Simulation summary

When SrMgIn in Pnma is calculated with r2SCAN, for the best-conducting or the mean polarisation, the energy of the lowest plasmon for the best-conducting or the mean polarisation is 10.65 eV.
When Ca3NiPd in C2/m is calculated with r2SCAN, for the best-conducting or the mean polarisation, the energy of the lowest plasmon for the best-conducting or the mean polarisation is 7.15 eV.